Computed values

[transition-state theory on rev-vdW-DF2//r2SCAN+rVV10] bare TiN(100) surface, reaction [C2H3O2]* + Ru(EtCp)(dmpd) → dmpd* + [C2H3O2]Ru(EtCp)* (Ru(EtCp)(dmpd) = (2,4-dimethylpentadienyl)(ethylcyclopentadienyl)ruthenium) at a full inhibitor layer of acetic acid (bound by AcOH → C2H3O2* + ½ H2; 5.6 per nm²), less one molecule per cell,, 1.78 nm² slab cell, gas phase at 10 Pa (remark: not checked against measurements; from a constrained structure, not a true saddle; with estimated vibrations): log10 of the forward rate constant from the adsorbed state (s⁻¹) at 250 °C = -30.1
[transition-state theory on optB88-vdW//r2SCAN+rVV10] pristine Ru(0001), reaction Ru(C6H6)(chd) → C12H13Ru* + H* (by C-H scission; Ru(C6H6)(chd) = (benzene)(1,3-cyclohexadiene)ruthenium) at a full inhibitor layer of (dimethylamino)trimethylsilane (bound by SiMe3(NMe2) → SiC5H14N* + ½ H2; 1.9 per nm²), 1.57 nm² slab cell, gas phase at 10 Pa (remark: not checked against measurements; the inhibitors move aside, over an unknown barrier; with estimated vibrations): log10 of the forward rate constant from the adsorbed state (s⁻¹) at 250 °C = 9.3, log10 of the backward rate constant (s⁻¹) at 250 °C = 7.5, log10 of the reactive uptake coefficient at 250 °C = -2.2